Computed values

Within DFT (r2SCAN), the (100) face of Th₃P₄ (thorium(IV) phosphide) [I-43d, No. 220] (remark: may be polar) is found to have a surface formation energy of 1.29 J/m².

Within DFT (r2SCAN), LaScO₃ (lanthanum scandate) [I4/mcm, No. 140] is found to have an ε∞ of 4.78, a frequency of the lowest Γ-point optical mode of -158 1/cm and a highest phonon frequency at Γ with the non-analytical term correction of 745 1/cm.

Within r2SCAN, with a core hole, Ba₈Fe₇GaSi₄O₂₈ [P2, No. 3] (element: O) is found to have a site-averaged oxygen 1s XPS binding energy calculated with a core hole of 529.86 eV and a range of O 1s core-level binding energies across sites of 3.93 eV.

The (10-10) face of GaSiCN [P3m1, No. 156] was studied in DFT (r2SCAN) (remark: may be polar), where its surface formation energy equals 2.46 J/m².

Within DFT (r2SCAN), the (320) face of orthorhombic zinc tin nitride [Pna2₁, No. 33] (remark: may be polar) is found to have a surface formation energy of 1.70 J/m².

ZrI₂ (zirconium diiodide) [P6₃/mmc, No. 194] (temperature: 600, bands: hse06, carriers: electrons, doping: 19) was studied in perturbation theory (r2SCAN), where its high-frequency dielectric constant ε∞ used in the AMSET calculation equals 11.2.

Bi(IO₃)(SO₄) (bismuth iodate sulfate) [P2₁/c, No. 14] was studied in DFT (r2SCAN), where its optical dielectric constant calculated with r2SCAN equals 4.40.

Within r2SCAN+U, KYO2 [R-3m] is found to have a bulk modulus B0 of 89 GPa.

Within ensemble Monte Carlo (on r2SCAN's valleys corrected by HSE06), GaAlAsP [R3m, No. 160] is found to have a drop in electron drift velocity from its peak to its value at twice the peak field of 6 %, a peak drift velocity vp of electrons of 1.07 10⁷ cm/s, a field required for 90% of maximum electron velocity of 41 kV/cm, a μe along the field (Monte Carlo) of 560 cm2/V·s, a mean electron energy ⟨E⟩ (F = 100 kV/cm) of 0.244 eV and an electron ⟨v⟩ over the first 50 nm travelled at F = 100 kV/cm of 1.30 10⁷ cm/s.

Within DFT (r2SCAN), zircon-type titanium orthosilicate (spin polarisation off) is found to have a formation energy of -3.05 eV atom⁻¹.

Within DFT (r2SCAN), WCo₂ [I4/mmm, No. 139] is found to have a shear modulus of 100 GPa and a Young modulus of 266 GPa.

Within hybrid DFT (HSE06), Zn₃Al₅SiSb₃Te₄ [Pm, No. 6] is found to have a calculated direct gap Eg^dir of 1.75 eV.

Within rev-vdW-DF2, HgTaS₂ [P6₃/mmc, No. 194] is found to have a magnetic moment of 0.00 μB/atom.

Within Boltzmann equation in r2SCAN+U, with Cr's mass set to 184, CrWO₄ [Cmmm, No. 65] (temperature: 300, mass of: Cr, mass: 184.0) (remark: without scattering by spins) is found to have a r2SCAN+U phonon thermal conductivity in the b direction at room temperature from the Boltzmann transport equation with one element's atomic mass changed of 32.42 W m⁻¹ K⁻¹ and a κph ∥ c (300 K, phonon BTE, r2SCAN+U, mass of one atomic species changed) of 60.88 W m⁻¹ K⁻¹.

Ba₂AuP [Cmcm, No. 63] was studied in AMSET without the carriers' screening of phonons (r2SCAN's bands fitted to HSE06's, with spin-orbit coupling), where its AMSET hole drift mobility at T = 600 K equals 52 cm2/V·s, its (S²σ)_max for hole doping (AMSET, T = 600 K) equals 21.0 μW/(cm K²), its AMSET-predicted Seebeck coefficient α at nh = 10¹⁹ cm⁻³ and T = 600 K equals 342 μV K⁻¹, its ZT_max (p-type, T = 600 K, κph assumed) equals 0.74, its hole drift mobility along the second-best axis at T = 600 K from AMSET equals 42 cm2/V·s and its polar optical phonon scattering rate of holes in the pure crystal at 600 K equals 97.9 per ps.

K₂TiCdSi₂ [P-4m2, No. 115] was studied in r2SCANh, where its magnetic moment equals 0.00 μB/atom.